crystal, functional, remark, result
"Ga/1H-NbS2 monolayer with one upper-face S monovacancy (one Ga atom, no substrate)", r2SCAN+rVV10 on rev-vdW-DF2 geometries, "not checked against measurements; noisy, as this method makes the sheet falsely magnetic", "penetration barrier from above, relative to the landing site 2.96 eV; out-of-plane diffusion barrier across the sheet from the bottom side, from the landing site 3.28 eV"
"Zn single atom + V_S(top) + V_S(bottom), same column, in free-standing 1H-TaS2 monolayer", RPBE on rev-vdW-DF2 geometries, not checked against measurements, cross-layer diffusion barrier starting at the landing site 1.75 eV
"one bismuth atom on a suspended hexagonal BN single layer with a four-atom nanopore centred on a missing N site, its three neighbours also missing", rev-vdW-DF2 on r2SCAN+rVV10 geometries, not checked against measurements; leaving the opening costs more, cross-layer diffusion barrier starting at the landing site 0.24 eV
K adatom on suspended single-layer 1H-MoS2 with a single Nb_Mo substitution, RPBE on r2SCAN+rVV10 geometries, not checked against measurements, cross-layer diffusion barrier starting at the landing site 12.17 eV
Au on free-standing pristine graphene under +2% biaxial strain (tensile), HSE06+rVV10 on r2SCAN+rVV10 geometries, not checked against measurements, cross-layer diffusion barrier starting at the landing site 10.74 eV
"Mo/1H-NbS2 monolayer with one upper-face S monovacancy (one Mo atom, no substrate)", rev-vdW-DF2, "not checked against measurements; a trap on the path costs more to leave; from below, a trap on the path costs more to leave", "penetration barrier from above, relative to the landing site 1.47 eV; out-of-plane diffusion barrier across the sheet from the bottom side, from the landing site 1.52 eV"
one Cs atom on unsupported monolayer h-BN with one missing N atom, r2SCAN+rVV10, not checked against measurements; assumes that the spin changes freely, "penetration barrier from above, relative to the landing site 10.03 eV; out-of-plane diffusion barrier across the sheet from the bottom side, from the landing site 10.03 eV"
one Cr atom on free-standing graphene with a V_1 defect (single C vacancy), RPBE on r2SCAN+rVV10 geometries, not checked against measurements; leaving the opening costs more, cross-layer diffusion barrier starting at the landing site 3.23 eV
single-atom Zr on a free-standing graphene monolayer with a 4-atom vacancy (central C + 3 first neighbours), RPBE on r2SCAN+rVV10 geometries, not checked against measurements; leaving the opening costs more, cross-layer diffusion barrier starting at the landing site 0.32 eV
one Li adatom on free-standing monolayer h-BN with a tetravacancy (one N and its three neighbours removed) whose 6 rim atoms each hold one H, r2SCAN+rVV10, not checked against measurements, cross-layer diffusion barrier starting at the landing site 0.54 eV
Ca on pristine free-standing 1L h-BN (single atom), RPBE on r2SCAN+rVV10 geometries, not checked against measurements, cross-layer diffusion barrier starting at the landing site 7.58 eV
"Ti single atom + V_Te(top) + V_Te(bottom), same column, in free-standing 1H-MoTe2 monolayer", rev-vdW-DF2 on r2SCAN+rVV10 geometries, not checked against measurements; assumes that the spin changes freely; leaving the opening costs more, cross-layer diffusion barrier starting at the landing site 1.03 eV
Ag on free-standing pristine 1L h-BN under +2% biaxial strain (tensile), r2SCAN+rVV10, not checked against measurements, cross-layer diffusion barrier starting at the landing site 8.57 eV
one Fe atom on a free-standing octahedral (1T) HfS2 monolayer missing one S atom from the upper face and a nearest S atom from the lower face, rev-vdW-DF2 on r2SCAN+rVV10 geometries, not checked against measurements; assumes that the spin changes freely, cross-layer diffusion barrier starting at the landing site 1.54 eV
one Ag atom on free-standing pristine monolayer 1H-MoSe2, RPBE on r2SCAN+rVV10 geometries, not checked against measurements, cross-layer diffusion barrier starting at the landing site 4.73 eV
"single K atom on suspended monolayer h-BN with a six-atom nanopore (one ring missing), 6 rim atoms each saturated by one H", r2SCAN+rVV10, not checked against measurements, cross-layer diffusion barrier starting at the landing site 1.63 eV
"one Zn atom on free-standing monolayer 1T-TiS2 with two S vacancies, one in each face and as close as they can be", RPBE on r2SCAN+rVV10 geometries, not checked against measurements; the empty opening is metastable, cross-layer diffusion barrier starting at the landing site 1.02 eV
single Cr atom on freestanding pristine monolayer TiS2 in the 1T phase, RPBE on r2SCAN+rVV10 geometries, not checked against measurements; assumes that the spin changes freely, cross-layer diffusion barrier starting at the landing site 1.84 eV
"one Ag atom on free-standing pristine monolayer 1H-MoS2, at 2% biaxial tension", rev-vdW-DF2 on r2SCAN+rVV10 geometries, not checked against measurements, cross-layer diffusion barrier starting at the landing site 4.71 eV
single Bi atom on freestanding 1T-PtS2 monolayer with one S vacancy in the top S layer, r2SCAN+rVV10, not checked against measurements; may not be converged, "penetration barrier from above, relative to the landing site 3.15 eV; out-of-plane diffusion barrier across the sheet from the bottom side, from the landing site 1.46 eV"
"lone Mn adatom on a suspended 1T-PtSe2 sheet, one layer thick, with a single Pt vacancy", r2SCAN+rVV10, "not checked against measurements; the atom pulls one of the sheet's from its place; the atom falls into the opening, which then holds it; a hop in from further out wasn't calculated; leaving the opening costs more", "penetration barrier from above, relative to the landing site 0.00 eV"
"one Ga atom on free-standing monolayer 1H-MoS2 with a 21.8° tilt boundary of pentagons and heptagons, with Mo-Mo bonds", RPBE on r2SCAN+rVV10 geometries, not checked against measurements; assumes that the spin changes freely; leaving the opening costs more, cross-layer diffusion barrier starting at the landing site 0.62 eV
one Ni adatom on free-standing monolayer 1H-MoS2 with a 21.8° pentagon-heptagon tilt boundary containing Mo-Mo bonds, HSE06+rVV10 on r2SCAN+rVV10 geometries, not checked against measurements; assumes that the spin changes freely; leaving the opening costs more, cross-layer diffusion barrier starting at the landing site 0.81 eV
one Ru atom on a free-standing octahedral (1T) PtSe2 monolayer missing one Se atom from the upper face and a nearest Se atom from the lower face, r2SCAN+rVV10, not checked against measurements; leaving the opening costs more, cross-layer diffusion barrier starting at the landing site 1.29 eV